r2SCAN gives MgScZr6Si8 [C2] (remark: doubtful: it includes the strain energy of another functional's geometry) an energy of mixing from ScZr3Si4 and MgZr3Si4 in the Imm2 structure of 7.667 meV/atom.